Calculated properties

Compound  Theory  Remark  Result
SiH2N(C(CH3)(NCH3))(CH3) adsorbate on the Ru(0001) slab  rev-vdW-DF2  some starts fell apart, so it may be short-lived  N-Si bond length within the adsorbate 1.85 Å; longest Si-H bond length within the adsorbate 1.78 Å
SiIN(C(CH3)(NCH(CH3)2))(CH(CH3)2) adsorbed on Ni-terminated δ-Ni2Si(100) (axes b < a < c)  rev-vdW-DF2  -  N-Si bond length within the adsorbate 1.78 Å; Si-I bond length within the adsorbate 2.86 Å